Within MVS, K2NiF6 in Fm-3m is found to have a calculated bandgap of 2.01 eV.
ZnCrO3 in R-3 was studied in r²SCAN+rVV10, where its calculated bandgap equals 0.00 eV.
ScCo2NiC in P4/mmm was studied in LDA, where its calculated bandgap equals 0.00 eV.
CrCuTe4 in P2/m was studied in PBEsol, where its calculated bandgap equals 0.00 eV.
Within HISS+SOC, MgCu2Zn in Cmmm (on the lattice of MgPd2Zn) is found to have a calculated bandgap of 0.00 eV.
Be2HgZnS4 in Cm (cell parameters taken from Be2HgZnSe4) was studied in DD-RSH-CAM, where its calculated bandgap equals 2.82 eV.
Mg2Cu6C in Fm-3m was studied in SCAN, where its calculated bandgap equals 0.00 eV.
Mn3FeAl4 in P4/mmm ((110) plane strained biaxially by +3%) was studied in PBEsol, where its calculated bandgap equals 0.00 eV.
HgBe4S5 in I-4m2 (-2% uniaxial strain along [110]) was studied in HSE06, where its calculated bandgap equals 3.03 eV.
Within HSE06, beryllium oxide (BeO) in P42/mnm is found to have a calculated bandgap of 9.10 eV. Experimentally, BeO (P63mc) has a band gap of 10.4 eV.
SrCo2CuO4 in P4/mmm was studied in r²SCAN, where its calculated bandgap equals 0.00 eV.
KCu3O2 in P-3m1 was studied in PBE0-1/3, where its calculated bandgap equals 4.14 eV.
PbHg3TeSe3 in Cm was studied in PBEsol, where its calculated bandgap equals 0.80 eV.
Within PBEsol, KRb2CuO2 in I4/mmm is found to have a calculated bandgap of 1.05 eV.
Within PBEsol, Ag2SnGeTe4 in Fmm2 is found to have a calculated bandgap of 0.00 eV.
BaBO3 in P1 was studied in LDA, where its calculated bandgap equals 3.59 eV.
manganese telluride (MnTe) in F-43m was studied in optB88-vdW+SOC, where its calculated bandgap equals 0.00 eV. Experimentally, MnTe (zincblende, F-43m) has a band gap of 3.2 eV (film).
Within r²SCAN+SOC, Ge5SSe3Te in R3m (+1% biaxial strain in the (0001) plane, other dimensions held) is found to have a calculated bandgap of 0.35 eV.
Within HSE06, Ba2OS in R-3m is found to have a calculated bandgap of 3.03 eV.
GaSb3As4 in P-3m1 (on the lattice of GaAl3As4) was studied in HSE06, where its calculated bandgap equals 0.00 eV.
Within rMGGAC, La2PtS in R-3m is found to have a calculated bandgap of 0.00 eV.
Ir2Si in I4/mmm (cell parameters taken from Pt2Si) was studied in HSEsol, where its calculated bandgap equals 0.00 eV.
Within PBEsol+DMFT, MoSbBi in I4/mmm is found to have a calculated bandgap of 0.00 eV.
double perovskite NaLa2TaO6 ((010) plane strained biaxially by -1.6%) was studied in PBEsol, where its calculated bandgap equals 3.96 eV.